DFT results

Q: What does Boltzmann equation in r2SCAN give for Ba4TiO6 in R-3c, no. 167?
A: The off-diagonal share of the lattice thermal conductivity at 300 K from r2SCAN Boltzmann transport is 20.65 %, the max/min LTC anisotropy at 300 K (DFT-r2SCAN + BTE) is 1.24, the lowest directional κL at 300 K (r2SCAN, phonon BTE) is 1.92 W/m·K, the mean relative phonon linewidth at 300 K (BTE, r2SCAN) is 5.39 % and the κl,avg (300 K, phonon BTE, r2SCAN) is 2.07 W/m·K.

Q: What does Boltzmann equation in r2SCAN+rVV10 give for ordered ZnTe0.8S0.2 in Imm2, no. 44?
A: The off-diagonal share of the lattice thermal conductivity at 300 K from r2SCAN Boltzmann transport is 1.27 %, the max/min LTC anisotropy at 300 K (DFT-r2SCAN + BTE) is 1.28, the lowest directional κL at 300 K (r2SCAN, phonon BTE) is 7.91 W/m·K, the mean relative phonon linewidth at 300 K (BTE, r2SCAN) is 1.27 % and the κl,avg (300 K, phonon BTE, r2SCAN) is 9.02 W/m·K.

Task: estimate the Boltzmann equation in r2SCAN result for α-BaZn2As2 in Pnma.
Answer: off-diagonal share of the lattice thermal conductivity at 300 K from r2SCAN Boltzmann transport 7.35 %, lattice thermal conductivity anisotropy κ_max/κ_min at 300 K (r2SCAN) 1.7, lowest directional κL at 300 K (r2SCAN) 1.73 W/m·K, average frequency-normalised phonon broadening at 300 K at the r2SCAN level 1.9 % and κl,avg (300 K, phonon BTE, r2SCAN) 2.20 W/m·K

Q: What does Boltzmann equation in r2SCAN give for ordered Sn0.25Ge0.5Si0.25 in I-42d, no. 122?
A: The off-diagonal share of the lattice thermal conductivity at 300 K from r2SCAN Boltzmann transport is 0.58 %, the max/min LTC anisotropy at 300 K (DFT-r2SCAN + BTE) is 1.17, the lowest directional κL at 300 K (r2SCAN, phonon BTE) is 26.14 W/m·K, the mean relative phonon linewidth at 300 K (BTE, r2SCAN) is 0.26 % and the κl,avg (300 K, phonon BTE, r2SCAN) is 29.04 W/m·K.

Q: What does Boltzmann equation in r2SCAN give for spinel ZnCo2S4?
A: The off-diagonal share of the lattice thermal conductivity at 300 K from r2SCAN Boltzmann transport is 1.27 %, the max/min LTC anisotropy at 300 K (DFT-r2SCAN + BTE) is 1.00, the lowest directional κL at 300 K (r2SCAN) is 27.5 W/m·K, the mean relative phonon linewidth at 300 K (BTE, r2SCAN) is 0.47 % and the κl,avg (300 K, phonon BTE, r2SCAN) is 27.50 W/m·K.

Q: What does Boltzmann equation in r2SCAN give for Mo3Zn3N in Fd-3m, no. 227?
A: The off-diagonal share of the lattice thermal conductivity at 300 K from r2SCAN Boltzmann transport is 4.54 % and the mean relative phonon linewidth at 300 K (BTE, r2SCAN) is 0.44 %.

Q: What does Boltzmann equation in r2SCAN give for KNdO2 in R-3m, no. 166?
A: The off-diagonal share of the lattice thermal conductivity at 300 K from r2SCAN Boltzmann transport is 2.53 %, the max/min LTC anisotropy at 300 K (DFT-r2SCAN + BTE) is 2.51, the lowest directional κL at 300 K (r2SCAN, phonon BTE) is 3.26 W/m·K, the mean relative phonon linewidth at 300 K (BTE, r2SCAN) is 2.58 % and the isotropic average of the lattice thermal conductivity at 300 K at the r2SCAN level is 6.53 W/m·K.

Q: What does Boltzmann equation in r2SCAN+rVV10 give for Mg4Te3Se in P-4m2?
A: The off-diagonal share of the lattice thermal conductivity at 300 K from r2SCAN Boltzmann transport is 0.72 %, the max/min LTC anisotropy at 300 K (DFT-r2SCAN + BTE) is 1.24, the lowest directional κL at 300 K (r2SCAN, phonon BTE) is 8.70 W/m·K, the mean relative phonon linewidth at 300 K (BTE, r2SCAN) is 0.78 % and the κl,avg (300 K, phonon BTE, r2SCAN) is 10.09 W/m·K.

Q: What does Boltzmann equation in r2SCAN give for Sr2CaWO6 in P21/c?
A: The off-diagonal share of the lattice thermal conductivity at 300 K from r2SCAN Boltzmann transport is 15.51 %, the max/min LTC anisotropy at 300 K (DFT-r2SCAN + BTE) is 1.17, the lowest directional κL at 300 K (r2SCAN, phonon BTE) is 2.49 W/m·K, the mean relative phonon linewidth at 300 K (BTE, r2SCAN) is 3.37 % and the isotropic average of the lattice thermal conductivity at 300 K at the r2SCAN level is 2.67 W/m·K.

Q: What does Boltzmann equation in r2SCAN give for PbSe2 in Fd-3m, no. 227?
A: The off-diagonal share of the lattice thermal conductivity at 300 K from r2SCAN Boltzmann transport is 17.29 % and the mean relative phonon linewidth at 300 K (BTE, r2SCAN) is 4.93 %.

Task: estimate the Boltzmann equation in r2SCAN result for LiSi2N3 in Cmc21, no. 36.
Answer: off-diagonal share of the lattice thermal conductivity at 300 K from r2SCAN Boltzmann transport 0.56 %, max/min LTC anisotropy at 300 K (DFT-r2SCAN + BTE) 1.39, lowest directional κL at 300 K (r2SCAN, phonon BTE) 50.70 W/m·K, mean relative phonon linewidth at 300 K (BTE, r2SCAN) 0.39 % and isotropic average of the lattice thermal conductivity at 300 K at the r2SCAN level 62.73 W/m·K

Q: What does Boltzmann equation in r2SCAN+rVV10 give for Bi6NpO12 in R-3, no. 148?
A: The off-diagonal share of the lattice thermal conductivity at 300 K from r2SCAN Boltzmann transport is 17.36 % and the mean relative phonon linewidth at 300 K (BTE, r2SCAN) is 3.48 %.